Simulation summary

K3NbO4 (I4/mmm) | r2SCAN (remark: doubtful) | hole mass (harmonic mean over directions): 0.722 m_e
Li2GaRhO4 (P2/m) | r2SCAN+D3(BJ)-ATM | hole mass (harmonic mean over directions): 1.994 m_e
Ba4Hf3O10 (I4/mmm) | PBEsol (remark: doubtful) | hole mass (harmonic mean over directions): 1.464 m_e
Sr2MnWO6 (I4/m) | HSE06 (remark: not the ground state; doubtful) | hole mass (harmonic mean over directions): 0.763 m_e
AlGeTe3 (P-31m) | SCAN | hole mass (harmonic mean over directions): 0.317 m_e
Cs2SrZn2S4 (C2/m) | PBEsol (remark: doubtful) | hole mass (harmonic mean over directions): 0.818 m_e
Hf2NbV5S12 (P1) | PBEsol (remark: doubtful) | hole mass (harmonic mean over directions): 1.134 m_e
Si2SeS3 (P21) | r2SCAN+D3(BJ) | hole mass (harmonic mean over directions): 1.978 m_e | highest zone-centre vibration of the computed cell: 598.5 cm⁻¹ | energy of mixing from SiS2 and SiSe2 in the P21/c structure: 5.071 meV/atom
Cs3KAg2As2 (Pm) | r2SCAN | hole mass (harmonic mean over directions): 1.803 m_e | highest zone-centre vibration of the computed cell: 215.7 cm⁻¹ | energy of mixing from Cs2AgAs and K2AgAs in the Cmcm structure: 13.43 meV/atom
NaGaGeS4 (I-4) | vdW-DF3-opt2 | hole mass (harmonic mean over directions): 0.932 m_e
Sn3N4 (Pnma) | PBEsol (remark: doubtful) | hole mass (harmonic mean over directions): 0.730 m_e
CaB2S4 (Cccm) | LDA (remark: doubtful) | hole mass (harmonic mean over directions): 0.591 m_e
Ca2AgGaTe4 (I-42m) | r2SCAN | hole mass (harmonic mean over directions): 2.370 m_e
Si2TeS3 (C2) | PBEsol | hole mass (harmonic mean over directions): 1.251 m_e | shear modulus (Hill average): 16.21 GPa | Young's modulus (Hill average): 39.60 GPa | highest zone-centre vibration of the computed cell: 518.7 cm⁻¹ | energy of mixing from SiS2 and SiTe2 in the I-42d structure: 26.71 meV/atom | Poisson's ratio (Hill average): 0.222
CaSF (C2/m) | SOGGA (remark: doubtful) | hole mass (harmonic mean over directions): 1.043 m_e
BaSn2O3 (C2/c) | PBEsol | hole mass (harmonic mean over directions): 0.726 m_e | shear modulus (Hill average): 18.22 GPa | Young's modulus (Hill average): 47.98 GPa | Poisson's ratio (Hill average): 0.317 | longitudinal speed of sound in a polycrystal: 3.431 km/s
Hg6Se5S (C2) | LDA | hole mass (harmonic mean over directions): 0.864 m_e | energy of mixing from HgSe and HgS in the P3221 structure: 2.431 meV/atom
SbFeO3 (Pm) | HSE06 (remark: not the ground state) | hole mass (harmonic mean over directions): 0.897 m_e | largest spin moment on one atom: 3.973 μB
Mg3Zn4S7 (R3m) | PBEsol | hole mass (harmonic mean over directions): 0.559 m_e | shear modulus (Hill average): 25.01 GPa | Young's modulus (Hill average): 66.85 GPa | elastic constant C11: 110.1 GPa | elastic constant C12: 49.75 GPa
LaYO4 (P1) | PBEsol | hole mass (harmonic mean over directions): 1.409 m_e | shear modulus (Hill average): 52.14 GPa | Young's modulus (Hill average): 135.1 GPa | highest zone-centre vibration of the computed cell: 849.9 cm⁻¹ | energy of mixing from LaO2 and YO2 in the Amm2 structure: 12.44 meV/atom | Poisson's ratio (Hill average): 0.295
LiTaTe2 (P63/mmc) | LDA | hole mass (harmonic mean over directions): 0.776 m_e
CsTaOBrCl3 (P1) | r2SCAN (remark: doubtful) | hole mass (harmonic mean over directions): 2.101 m_e
Ti2Ru3Bi2 (R3m) | optB88-vdW | hole mass (harmonic mean over directions): 0.573 m_e
InGa3AlP5 (R3m) | PBEsol | hole mass (harmonic mean over directions): 0.278 m_e
KTlS2 (P-6m2) | r2SCAN | hole mass (harmonic mean over directions): 1.349 m_e
NaScS2O8 (P-3m1) | PBEsol (remark: doubtful) | hole mass (harmonic mean over directions): 3.740 m_e
BaMgOS (P63mc) | mTASK | hole mass (harmonic mean over directions): 2.773 m_e
HfTeH2 (R3m) | GLLB-SC | hole mass (harmonic mean over directions): 0.285 m_e
BaCa3SbTe2Cl (Immm) | r2SCAN+D4 | hole mass (harmonic mean over directions): 0.359 m_e
MgGa2SnN4 (Pmm2) | TASK (remark: doubtful) | hole mass (harmonic mean over directions): 1.218 m_e
LaSH (P63/mmc) | PBEsol | hole mass (harmonic mean over directions): 1.041 m_e | shear modulus (Hill average): 57.29 GPa | Young's modulus (Hill average): 140.9 GPa | elastic constant C11: 175.5 GPa | elastic constant C12: 50.95 GPa
AgSbO2 (C2/c) | r2SCAN+D4 | hole mass (harmonic mean over directions): 1.269 m_e